HSE06 on r2SCAN+rVV10 geometries run on Zn/Hf co-substituted wurtzite AlN with cation-site fractions of 16.7% Zn and 16.7% Hf, Al32Zn8Hf8N48 SQS (one configuration), (0001) film strained biaxially by +2%, homogeneous +P to -P or reverse switching through the layered hexagonal structure (remark: not checked against measurements) finished: energy barrier to polarisation reversal, ΔEb = 206.2 meV per formula unit
rev-vdW-DF2 run on the reaction Rh(CH2CHCHCH2)(Cp)* → Rh(CH2CHCCH2)(Cp)* + H* on Rh(211) precovered with 7.9 O per nm², 1.78 nm² cell (remark: the surface itself rearranges; the layer rearranges into a higher form than its reference, and a lower one may exist) finished: C–H distance in the transition state, breaking bond = 1.43 Å, imaginary frequency of the transition state (magnitude, rigid slab) = 800 cm^-1, Bader charge on the adsorbate in the transition state (net) = 0.37 e, ZPE correction to the forward barrier = -0.15 eV
r2SCAN+rVV10 run on clean anatase TiO2(101), reaction Ti* + 4 Htfac(g) → Ti vacancy holding 4 H + Ti(tfac)4(g) (tfac = trifluoroacetylacetonate) at a top Ti atom (originally bonded to 5 O), in-plane supercell area: 1.55 nm2 (remark: this method missed its lab check on which materials etch) finished: energy of the overall reaction per atom removed = -1.18 eV
HSE06 ΔSCF on r2SCAN+rVV10 geometries run on bare (111) slab of bixbyite-phase In2O3, C atom (bonded to H and 2 C) of intact adsorbed acetylacetone (enol), at a coverage of 0.56/nm² (remark: not checked against measurements; at best metastable, as a reacted form is lower) finished: shift in carbon 1s binding energy from that of carbon bonded to hydrogen and 2 carbon atoms in acetylacetone vapour = -1.46 eV
r2SCAN+rVV10 run on α-cristobalite SiO2(101) surface with 2.4 trimethylsiloxy and 2.4 OH groups per nm², band of the umbrella of CH3 bonded to Si (3 modes per cell) at the reacting site before the step O-H* + HfCl4 → O-HfCl3* + HCl, slab model with a cell area of 1.6 nm² (remark: not checked against measurements; one of several forms of this termination) finished: infrared intensity I⊥ (per cell, field perpendicular to the surface plane) = 1.7 km/mol
LAK on r2SCAN geometries run on amorphous multicomponent oxide with In, Ga and Zn cations in a mole ratio of 1:3:2, Ga atom (bonded to 4 O; 3.10 Å from the defect) at interstitial H (charge -1; as a hydroxyl; nearest metals Ga at 2.3 Å, Zn at 2.4 Å, Zn at 2.7 Å, In at 2.8 Å and Ga at 2.8 Å) (remark: such values missed their lab check; a learned potential made the glass; metals trap two of the electrons, and in HSE06 such forms are almost never as stable as charge +1; includes a lasting rearrangement of the glass) finished: ⁷¹Ga NMR quadrupolar coupling parameter C_Q = 11.5 MHz
DFT-r2SCAN run on Sb at the Σ11 (332)[1-10] symmetric tilt grain boundary in bcc Mo, most stable site, one solute atom per 0.93 nm² finished: nearest Mo neighbour distance from the Sb solute = 2.76 Å, Bader partial charge of the Sb impurity atom = -0.43 e, Voronoi cell volume of the Sb solute = 18.6 Å^3
harmonic transition-state theory on rev-vdW-DF2 run on reaction Ti(CH3)Cl3* → TiCl3* + CH3* on Si-terminated C54-TiSi2(111) precovered with 8.8 CH3 per nm², periodic surface cell of 1.36 square nanometres (remark: this method missed its lab check on clean surfaces' barriers; the surface itself rearranges; an adsorbed state may be short-lived; it may split as it lands; the layer rearranges into a higher form than its reference, and a lower one may exist; may include a further rebuilding of the surface; only an estimate, as no saddle converged; may be too fast, as any rise to the separated fragments isn't counted) finished: log₁₀ of the forward rate constant kf (s⁻¹) at 200 °C = -14.0, log₁₀ of the forward rate constant kf (s⁻¹) at 300 °C = -9.6, log₁₀ of the forward rate constant kf (s⁻¹) at 400 °C = -6.6
DD-PBE0 run on amorphous indium hafnium zinc oxide (In:Hf:Zn = 3:1:2 in atomic ratio) with interstitial hydrogen, per-site values, averaged (remark: a learned potential made the glass; not checked against measurements) finished: (+1/-1) CTL below the CBM (hydridic H only at charge -1) = -0.28 eV
r2SCAN+rVV10 run on Nb(110) slab, initially bare, with I surface coverage of 9.8 atoms per square nanometre, in-plane supercell area: 0.92 nm2 (remark: a rebuilt layer, which a real surface needn't reach) finished: broken backbonds per supercell = 5
HSE06 ΔSCF on r2SCAN geometries run on a-In-Ga-O (cation ratio In:Ga = 3:1), metal atom (of those within 4 Å) whose 1s level changes most at an O vacancy (charge +2) (remark: not checked against measurements; a learned potential made the glass; some sites aren't minima in HSE06; some sites include a lasting rearrangement of the glass) finished: intersite spread in the chemical shift of the Ga 2p photoelectron binding energy (1σ, restricted to the 8 sites where that atom is Ga) = 0.37 eV, intersite spread in the chemical shift of the In 3d photoelectron binding energy (1σ, restricted to the 27 sites where that atom is In) = 0.26 eV
DFT-PBEsol run on diffusion of oxygen along the Σ5 (310)[001] symmetrical tilt grain boundary in body-centered cubic tungsten (remark: the same calculation in r2SCAN missed its lab check) finished: barrier to interstitial diffusion of O along [001] = 0.90 eV, barrier to interstitial diffusion of O along [1-30] = 1.45 eV
DFT-HSE06 run on rhombohedral bismuth(III) selenide (R-3m), cerium replacing bismuth, using elemental reference phases for the atomic chemical potentials (remark: a hybrid suits this metal reservoir poorly; not checked against measurements) finished: ΔHf (EF = E_VBM + Eg/2) = -5.00 eV, thermodynamically stable charge state at EF = E_VBM + Eg/2 = 0.00 e, formation energy in the 0 charge state with the Fermi level at the valence band maximum = -5.00 eV
rev-vdW-DF2 run on SiI2OCH(CH2N(CH3)2)(CH3) adsorbed on Ni/Si-terminated NiSi(111) precovered with 10.4 O per nm², periodic surface cell of 1.54 square nanometres (remark: this method missed its lab check on clean surfaces; the surface itself rearranges; the layer rearranges into a lower form than its reference; an adsorbed state may be short-lived; may include a further rebuilding of the surface) finished: formation energy (against CH4(g), NH3(g), H2O(g), SiH4(g), HI(g) and H2(g)) = 1.01 eV, change in adsorbate binding energy from the clean surface (positive = weakened, negative = strengthened) = 1.02 eV
r2SCAN+rVV10//rev-vdW-DF2 run on SiH2Cl2* → SiH2Cl* + Cl* on Co/Si-terminated CoSi(100) with 2.6 acac per nm², 1.56 nm² cell, acac: acetylacetonate (remark: the same calculation in rev-vdW-DF2 missed its lab check on clean surfaces' barriers; it may split as it lands; the barrier may be too low, as DFT didn't follow the whole path; the slab's lower magnetic state isn't used) finished: ETS − EIS, with the adsorbed reactant as initial state = 0.79 eV
rev-vdW-DF2 run on bare (100) surface of TiN, ordered monolayer of the thiol C6HF5S (R-SH → RS* + ½ H2, R = pentafluorophenyl), molecules packed at 3.2 per nm², 2 to a cell (remark: this kind of calculation missed its lab check) finished: d_SAM (top uncoated-surface atom to top adsorbate atom, excl. H) = 6.3 Å
RPBE on r2SCAN+rVV10 geometries run on WZ Al0.86Sc0.14N(0001) between (0001)-oriented cobalt plates with no voltage across them, monodomain film with 8 cation planes and abrupt contacts, chemically ordered with the minority cation in zigzag chains, lattice mismatch taken up by straining the hcp Co (remark: not checked against measurements; an electrode reconstructed) finished: out-of-plane electric field in the film (negative when opposite to the polarization) = 1.3 MV/cm
transition-state theory on RPBE with PBEsol's prefactor run on single aluminum adatom at an A-type step, with its square microfacet, on Pd(111) (remark: the same calculation in r2SCAN+rVV10 missed its lab check on barriers; the adatom is metastable, as it's lower once it enters or rearranges the surface; the slab's magnetism may be an artefact) finished: jump rate per path parallel to the step at its foot, 25 °C = 760 s⁻¹, jump rate per path parallel to the step at its foot, 100 °C = 76000 s⁻¹, jump rate per path parallel to the step at its foot, 250 °C = 1.4e+07 s⁻¹, jump rate per path parallel to the step at its foot, 400 °C = 2.6e+08 s⁻¹
HISS + one-dimensional multiphonon theory with HSE06 coupling run on rutile germania, N_O center, total magnetization (μB): 0 for q = +5, 1 for q = +4, metastable minimum for q = +4 (remark: it has rearranged away from the named sites; the same atoms are lower as another defect; an unsure charge correction; from an extrapolated curve; near or past the s-wave limit, so it only shows fast capture; such values missed their lab check badly, and real capture can be far faster) finished: electron capture cross-section σn at room temperature via direct multiphonon emission, defect charge q = +5 before capture = 2.1e-11 cm²
DFT-HSE06 run on AlN (aluminum nitride), Mg_Al-Y_Al pair, charge +1, spin 1, about C1 symmetry, nucleus: N with 3 Al at 1.90 to 1.94 Å and 1 Mg at 2.11 Å, 3.09 Å from the atom with the most spin finished: a_iso(¹⁴N) = 8.82 MHz, axial part b of the ¹⁴N hyperfine interaction (A∥ = a_iso + 2b) = 16.2 MHz, quadrupolar coupling constant CQ for nitrogen-14 = 5.28 MHz, quadrupole asymmetry parameter = 0.01, spin density integrated over the atom's Voronoi cell = 0.680 electrons, net s-electron spin within the atom's projector augmented-wave sphere = 0.015 electrons
r2SCAN on HSE06 geometries run on MgO (magnesia), F_O-Sc_Mg pair, charge +1, spin 1/2, about C2v symmetry, nucleus: O with 5 Mg at 2.10 to 2.17 Å and 1 Sc at 2.12 Å, 2.12 Å from the atom with the most spin, mean of 2 alike finished: oxygen-17 quadrupole coupling constant (QCC) = 0.86 MHz, spin density integrated over the atom's Voronoi cell = 0.002 electrons
rev-vdW-DF2 run on β-Si3N4(0001) with 6.0 NH2 and 6.0 NH per nm², band of the Si-N stretch of NH2 bonded to Si (3 modes per cell) at the reacting site before the step N-H* + Ru(EtCp)(dmpd) → N-Ru(EtCp)* + Hdmpd (dmpd = 2,4-dimethylpentadienyl), 1.5 nm² cell (remark: such values missed their lab check in r2SCAN+rVV10) finished: mean harmonic wavenumber weighted by IR intensity = 810 cm^-1
r2SCAN+rVV10 run on ZrO2 in the polar orthorhombic Pca2_1 phase, (101) film, +1% biaxial strain, homogeneous switching via the tetragonal phase finished: VTS per cation = 34.16 Å^3, computed band gap Eg (at the transition state) = 4.63 eV
binary-encounter-Bethe (BEB) theory on G0W0 levels//ωB97X-D3(BJ) run on gaseous As(SiH3), name: (silyl)arsenic (remark: not checked against measurements) finished: total electron-impact ionization cross section at 70 eV = 9.03 Å², total electron-impact ionization cross section at 100 eV = 8.20 Å², total electron-impact ionization cross section at 200 eV = 5.89 Å², total electron-impact ionization cross section at 500 eV = 3.20 Å², total electron-impact ionization cross section at 1000 eV = 1.88 Å²
DFT-PBEsol run on amorphous Ti45B30N25, melt-quenched (remark: some light atoms bonded to each other; a learned potential made the glass) finished: dens. = 4.56 g/cm³
DFT-HSE06 run on monoclinic hafnia (No. 14), C_O-W_Hf pair, charge -2, spin 1, on the O site with 4 Hf at a mean 2.20 Å, about C1 symmetry, nucleus: W with 1 C at 2.04 Å and 6 O at 2.07 to 2.23 Å, part of the defect and with the most spin finished: spin density integrated over the atom's Voronoi cell = 1.398 electrons, net s-electron spin within the atom's projector augmented-wave sphere = 0.068 electrons, local p-channel spin population (PAW-sphere projection) = 0.005 electrons, d-projected spin magnetization within the atom's PAW sphere = 1.314 electrons, atomic f spin population ρf (PAW sphere) = 0.001 electrons
r2SCAN+rVV10 run on amorphous GeSe, reaction Ge-Ge + H2S → Ge-SH + H-Ge of one molecule with one Ge-Ge bond, at one 2.5 Å bond picked for a low product and as typical, with the attacked Ge bonded to 3 Se and 1 Ge, and the leaving Ge to 4 Ge at angles of 82°, 107° and 112° to the bond, with the molecule beside it, before it reacts (remark: a learned potential made the glass) finished: Bader atomic charge Q of the attacked germanium centre = 0.74 e, q_Bader(leaving Ge) = 0.12 e, partial charge (Bader) on the molecule's S = 0.00 e, net atomic charge of the transferred H from Bader analysis = -0.01 e
r2SCAN on HSE06 geometries run on corundum (aluminum oxide), C_O-La_Al pair, charge -1, spin 1/2, about C1 symmetry, nucleus: La with 7 O at 2.15 to 3.03 Å and 1 C at 2.32 Å, part of the defect, 2.32 Å from the atom with the most spin finished: spin density integrated over the atom's Voronoi cell = 0.099 electrons
ωB97X-D3(BJ) run on gaseous Mo(CH3O)CpCl2 finished: molecular dipole moment = 4.75 D
DFT (LDA) run on polar Pca2₁ phase of ZrO2 with 6.25 cat.% Sn, (001) film with εxx = εyy = 0% in the film plane, one quasirandom Zr30Sn2O64 supercell, monodomain, index 1 for the long axis, index 3 for the polarization direction relative to fluorite (remark: not checked against measurements) finished: elastic constant C44 = 87 GPa, elastic constant C55 = 88 GPa, elastic constant C66 = 128 GPa
optB86b-vdW run on bilayer of WSiGeN4 (N-Si-N-W-N-Ge-N from the bottom) on MoSi2N4 in AbBcBbA CaAbAaC stacking, site order bottom to top, uppercase = anion, coherently strained layers (remark: not checked against measurements) finished: relative energy with respect to AbBcBbA BcCaCcB stacking = -0.03 meV per unit cell, interlayer separation measured between the facing planes of atoms = 2.985 Å, electrostatic potential difference (vacuum above minus vacuum below) = -696.8 mV, frequency of the shearing vibration between rigid layers = 16.4 cm^-1, layer-breathing phonon frequency with the layers treated as rigid = 29.6 cm^-1
HSE06 on r2SCAN geometries run on amorphous multicomponent oxide with In, Ga and Zn cations in a mole ratio of 1:2:1, Ga atom (bonded to 5 O and 1 H; to 4 O without the defect; 1.81 Å from the defect) at interstitial H (charge -1; as H on metal; nearest metals Zn at 1.6 Å, Ga at 1.8 Å, Ga at 2.6 Å, Ga at 3.2 Å and In at 3.2 Å) (remark: such values missed their lab check; a learned potential made the glass; usually not the lowest form at this charge; includes a lasting rearrangement of the glass; the sign means little, as η is near 1) finished: ⁷¹Ga NMR quadrupolar coupling parameter C_Q = 11.7 MHz